EAM (force field) predicts that Ni₃Al₂ (space group No. 43) has a mean atomic volume of 11.4 Å3/atom. DFT-HSE06 predicts that K₂MnF₅ (space group No. 123) (remark: not the ground state) has a mean atomic volume of 17.8 Å3/atom.